With HSE06+D3, we obtain for an atomically thin sheet of La2PbI2 in R-3m, #166 (layer count 1) a cleavage energy of 0.14 J/m2.
With r2SCAN+rVV10, we obtain for a sheet of TiMnS4 in P2/m (2 layers) a cleavage energy of 0.32 J/m2.